Computed values

formula	symmetry	system	method	result
SrScSb	I4/mmm	-	r²SCAN+rVV10	mean surface energy of the equilibrium morphology 0.69 J m⁻²; fractional area of the dominant set of symmetry-equivalent faces on the Wulff polyhedron 45 %; equilibrium morphology flatness 1.65; elongation of the Wulff polyhedron 1; ΔEf (5 nm particle) -0.815 eV per atom
Bi2O2Se (bismuth oxyselenide)	I4/mmm, no. 139	-	DFT (PBEsol)	mean surface energy of the equilibrium morphology 0.52 J m⁻²; fractional area of the dominant set of symmetry-equivalent faces on the Wulff polyhedron 28 %; equilibrium morphology flatness 1.08; elongation of the Wulff polyhedron 1; sphericity Ψ of the equilibrium particle shape 0.97; ΔEf (5 nm particle) -0.955 eV per atom
Th2N2BrCl	P4mm, no. 99	face: (0 0 1)	DFT (r2SCAN)	mean surface energy of the equilibrium morphology 0.34 J m⁻²; fractional area of the dominant set of symmetry-equivalent faces on the Wulff polyhedron 76 %; equilibrium morphology flatness 7; elongation of the Wulff polyhedron 1; ΔEf (5 nm particle) -2.235 eV per atom; relative area of the {001} form in the equilibrium morphology 76 %
ThSF2	P2_1/m, no. 11	-	DFT (r2SCAN)	mean surface energy of the equilibrium morphology 0.47 J m⁻²; fractional area of the dominant set of symmetry-equivalent faces on the Wulff polyhedron 31 %; equilibrium morphology flatness 1.65; elongation of the Wulff polyhedron 1.02; sphericity Ψ of the equilibrium particle shape 0.86; ΔEf (5 nm particle) -3.521 eV per atom
La3ZnO5Cl	P4/nmm	-	DFT (r2SCAN)	mean surface energy of the equilibrium morphology 0.45 J m⁻²; fractional area of the dominant set of symmetry-equivalent faces on the Wulff polyhedron 64 %; equilibrium morphology flatness 4.11; elongation of the Wulff polyhedron 1; sphericity Ψ of the equilibrium particle shape 0.67; ΔEf (5 nm particle) -3.091 eV per atom
Hf6Hg4C5	R-3m	face: (0 1 14)	DFT (r2SCAN)	mean surface energy of the equilibrium morphology 0.89 J m⁻²; fractional area of the dominant set of symmetry-equivalent faces on the Wulff polyhedron 56 %; equilibrium morphology flatness 2.93; elongation of the Wulff polyhedron 1; ΔEf (5 nm particle) -0.618 eV per atom
HfLaKO4	P4/nmm, no. 129	-	DFT (r2SCAN)	mean surface energy of the equilibrium morphology 0.54 J m⁻²; fractional area of the dominant set of symmetry-equivalent faces on the Wulff polyhedron 58 %; equilibrium morphology flatness 3.05; elongation of the Wulff polyhedron 1; sphericity Ψ of the equilibrium particle shape 0.74; ΔEf (5 nm particle) -3.251 eV per atom
B2 iron rhodium	-	face: (1 0 0)	r²SCAN+rVV10	mean surface energy of the equilibrium morphology 2.53 J m⁻²; equilibrium morphology flatness 1; elongation of the Wulff polyhedron 1; sphericity Ψ of the equilibrium particle shape 0.96; ΔEf (5 nm particle) 0.038 eV per atom; relative area of the {100} form in the equilibrium morphology 1 %
PtTl2F6	P-3m1, no. 164	-	DFT (r2SCAN)	mean surface energy of the equilibrium morphology 0.17 J m⁻²; fractional area of the dominant set of symmetry-equivalent faces on the Wulff polyhedron 43 %; equilibrium morphology flatness 1.4; elongation of the Wulff polyhedron 1; sphericity Ψ of the equilibrium particle shape 0.89; ΔEf (5 nm particle) -1.835 eV per atom
AcCl3 (actinium chloride)	P6_3/m, no. 176	face: (0 0 1)	DFT (r2SCAN)	mean surface energy of the equilibrium morphology 0.25 J m⁻²; equilibrium morphology flatness 1; elongation of the Wulff polyhedron 1.57; sphericity Ψ of the equilibrium particle shape 0.90; ΔEf (5 nm particle) -2.830 eV per atom; relative area of the {0001} form in the equilibrium morphology 0.0 %
NaLaTi2O6 (sodium lanthanum titanate)	P2_1/m, no. 11	-	DFT (r2SCAN)	mean surface energy of the equilibrium morphology 0.73 J m⁻²; fractional area of the dominant set of symmetry-equivalent faces on the Wulff polyhedron 48 %; equilibrium morphology flatness 1.89; elongation of the Wulff polyhedron 1.11; sphericity Ψ of the equilibrium particle shape 0.81; ΔEf (5 nm particle) -3.203 eV per atom
NdOS	Cmce, no. 64	-	DFT (r2SCAN)	mean surface energy of the equilibrium morphology 0.82 J m⁻²; fractional area of the dominant set of symmetry-equivalent faces on the Wulff polyhedron 63 %; equilibrium morphology flatness 1.39; elongation of the Wulff polyhedron 1; sphericity Ψ of the equilibrium particle shape 0.90; ΔEf (5 nm particle) -2.683 eV per atom
YbHCl	P4/nmm, no. 129	face: (0 0 1)	DFT (r2SCAN)	mean surface energy of the equilibrium morphology 0.31 J m⁻²; fractional area of the dominant set of symmetry-equivalent faces on the Wulff polyhedron 65 %; elongation of the Wulff polyhedron 1; relative area of the {001} form in the equilibrium morphology 65 %